First-principles data

crystal & case & theory & remark & electron barrier change ΔΦ$_n$ upon polarization switching (away from the electrode minus toward it) [eV] \\
\hline
polar o-phase (Pca21) Hf$_{0.5}$Zr$_{0.5}$O$_2$ (111) layer between two grounded Ir (111) contacts & 6 cation planes thick, ordered alloy, fcc Ir strained to fit the film, abrupt single-domain model, polarization counted from cubic fluorite, with 1/2 O added for each outermost cation at its top interface, at the bottom electrode & PBEsol on r2SCAN+rVV10 geometries & the same calculation in r2SCAN+rVV10 missed its lab check; includes any change in the interface's bonding & -0.10 \\